First-principles data

With r²SCAN, we obtain for BAs (No. 216) (tensile axis ∥ [211], all other σ$_{ij}$ = 0) a smallest boron–arsenic separation at maximum stress between atoms that were neighbours at zero strain of 2.06 Å and a largest separation of initially neighbouring boron and arsenic atoms at the highest stress reached of 2.41 Å.